Computed values

zirconium silicate (No. 141), pair made of fluorine substituting for oxygen and an interstitial hydrogen atom, charge -1, C1 symmetry, local vibrational mode: the highest of 4, mainly a stretch of Si-H by PBEsol at r2SCAN's lattice => harmonic frequency 2135 1/cm